We ran PBEsol ΔSCF on r2SCAN+rVV10 geometries on an F atom (bonded to Hf of the surface; F-surface Hf 2.01 Å) of reacted NF3 (split into NO (with O from the slab, with no bond to the surface) and 3 × F (on Hf)) on fluorinated monoclinic HfO₂(001) surface with 7.6 bridging F atoms per nm² (coverage 0.95 per nm²) (remark: its lab check passed, but had no case like this; one of several forms of this termination; the surface is metastable, as it has a lower form; other products may be lower) and found that its core-level F 1s binding energy (from the vacuum level of the adsorbate-free surface, calibrated to one measured line) is 689.80 eV.